Calculated properties

At the PBE level, ordered Hg0.8Zn0.2Te [I-4m2] (+0.75% biaxial strain in the (110) plane) shows an energy relative to the unstrained cell of 0.406 meV/atom and a mean in-plane stress, positive in tension of 0.262 GPa.